Computed values

crystal, symmetry, case, theory, remark, result
gallium titanium oxide (Ga2Ti2O7), "C2/m, No. 12", -, SCAN+rVV10, -, volume 12 Å³/atom
lanthanum samarium rhodium silicide (LaSmRh4Si4), "Cmmm, No. 65", +1% (010) biaxial strain, PBEsol, -, volume 17 Å³/atom
NpH2, Fm-3m, "+2.4% biaxial strain in the (001) plane, other dimensions held", r²SCAN, "not the ground state; doubtful: the cells may be in different spin or electronic states, so their differences needn't come from the stated change", "energy relative to the unstrained cell 7.145 meV/atom; mean in-plane stress, positive in tension 4.014 GPa"
vanadium selenide (V2Se), "P4/nmm, No. 129", "+2.4% [001] uniaxial strain, lateral dimensions fixed", PBEsol+DMFT, -, largest lasting moment of a d shell in the paramagnet 0.274 μB; largest instantaneous moment of a d shell 1.909 μB; mass enhancement of the quasiparticles 1.313
SnHg3Se2Te2, "Cmm2, No. 35", -, PET-MAD-S 1.6+D3(BJ) (machine-learned potential), -, shear modulus (Hill average) 11.82 GPa; Young's modulus (Hill average) 31.58 GPa; Poisson's ratio (Hill average) 0.336; longitudinal speed of sound in a polycrystal 2.510 km/s; transverse speed of sound in a polycrystal 1.248 km/s; elastic Debye temperature 132.7 K
magnesium cadmium zinc telluride (Mg3Cd2ZnTe6), "P-4m2, No. 115", +1.5% [001] uniaxial strain, PBEsol, -, "energy relative to the unstrained cell 0.546 meV/atom; uniaxial stress, positive in tension 0.389 GPa"
lanthanum tantalate, "I41/a, No. 88", -, r²SCAN, doubtful, hole mass (harmonic mean over directions) 2.350 m_e
strontium nickel bromide (SrNiBr6), "R-3, No. 148", -, r²SCAN, -, elastic constant C33 42.98 GPa; elastic constant C44 10.44 GPa; Poisson's ratio (Hill average) 0.376; longitudinal speed of sound in a polycrystal 2.864 km/s; transverse speed of sound in a polycrystal 1.277 km/s; elastic Debye temperature 139.4 K